crystal	case	theory	remark	result
InGaZnO₄ in the amorphous state	Zn atom (bonded to 4 O; to 5 O without the defect; 2.34 Å from the defect) at interstitial H (charge +1; as a hydroxyl; nearest metals Zn at 2.3 Å, Zn at 2.3 Å, Zn at 2.6 Å, Zn at 2.6 Å and In at 2.8 Å)	r²SCAN	not checked against measurements; a learned potential made the glass; without the cell's charged background, about 0.2 eV higher per unit of positive charge; with the core hole its sign may differ	initial-state zinc 1s core-electron binding energy minus its mean value in the film without defects 0.38 eV; Zn 1s binding energy shift without final-state effects, relative to the same atom in the absence of the defect 0.12 eV
amorphous SiO₂ with 4.1×10¹⁴ OH/cm²	bis(ethylcyclopentadienyl)ruthenium adsorbed on a full inhibitor layer of CF3COOH (bound by CF3COOH + OH* → C2O2F3* + H2O; 3.4 per nm²), 1.45 nm² cell	transition-state theory on r²SCAN+rVV10	not checked against measurements; crowded by its periodic images; one patch of a glass that a learned potential made; the slab has a lower form; with estimated vibrations	activation energy for molecular desorption from the Arrhenius equation at 250 °C 0.60 eV; log10 of the pre-exponential factor for molecular desorption in s⁻¹ at 250 °C 18.2; lg(k_des/s⁻¹), molecular desorption, T = 150 °C 11.0; lg(k_des/s⁻¹), molecular desorption, T = 250 °C 12.4